First-principles data

K₂LiScSb₂ (P4̄m2, no. 115) | r²SCAN | heat of formation: -0.87 eV/atom
AgNiCl₃ (R3̄c, no. 167) | r2SCAN+rVV10 | largest local moment: 1.54 Bohr magnetons | μ_0M_s: 0.00 T | energy of the lowest non-ferromagnetic order relative to the ferromagnetic state: -118 meV per magnetic atom
Mn₅Ni₆P₆ (I4/mmm, no. 139) | r2SCAN+rVV10 | calculated energy gap: 0.00 eV
TmAu₃ (P6₃/mmc, no. 194) | PBE | crystallographic density D_x: 15.94 g/cm^3 | energy above the convex hull of competing phases: 42 meV atom⁻¹ | DOS at E_F: 0.39 per eV per atom
WRh₆Pt₂Zn (C2/m, no. 12) | r²SCAN | heat of formation: -0.21 eV/atom
TiVH4 (I41/amd) | r²SCAN | magnetic moment: 0.17 μB/atom
ordered K₀.₅Na₀.₅BeF₃ (C2/m, no. 12) | r²SCAN | V/N: 13.5 A^3/atom
Mg₅Ti₃Ni₂ (P4/mmm, no. 123) | PBE | largest local moment: 0.58 Bohr magnetons | μ_0M_s: 0.00 T | abs((N_↑ − N_↓)/(N_↑ + N_↓)) at E_F: 0.0 % | energy of the lowest non-ferromagnetic order relative to the ferromagnetic state: -8 meV per magnetic atom
ScFe₂Si₂ (Pbcm, no. 57) | PBEsol | heat of formation: -0.77 eV/atom
GaCr₃Se₆ (P31m, no. 157) | PBE | magnetic moment: 0.90 μB/atom
Na₇Fe₃O₁₀ (C2, no. 5) | r2SCAN+U | crystallographic density D_x: 3.69 g/cm^3
V2ReRu (Fm-3m) | r²SCAN | bulk modulus K: 278 GPa